* hydroxyl-covered (0001) face of hexagonal La₂O₃ with an areal density of 10.0 OH nm⁻², reaction O-H* + Ti(NMe2)4 → O-Ti(NMe2)3* + HNMe2 (first ligand exchange), 1.20 nm² cell: r2SCAN+rVV10 d(H–N) at the TS (bond formed) 1.36 angstrom, d(Ti–O) at the TS (bond formed) 2.07 angstrom, TS bond length of the O–H bond that is cleaved 1.15 angstrom, TS bond length of the Ti–N bond that is cleaved 2.13 angstrom, lower bound on the imaginary mode frequency at the first-order saddle point 742 1/cm